Crystal & System & Method & Remark & Oxygen-17 quadrupolar coupling C_Q [MHz] \\
\hline
InGaZnO4 quenched into the amorphous state at 3 K ps⁻¹ & O atom (bonded to 1 In and 2 Ga; 3.94 Å from the defect) at interstitial H (charge -1; as a hydroxyl; nearest metals Ga at 2.4 Å, In at 2.5 Å, In at 2.8 Å, In at 3.2 Å and Zn at 3.3 Å) & LAK on r2SCAN geometries & such values missed their lab check; a learned potential made the glass; it may ionize in a larger cell; metals trap two of the electrons, and in HSE06 such forms are almost never as stable as charge +1; includes a lasting rearrangement of the glass & 1.81 \\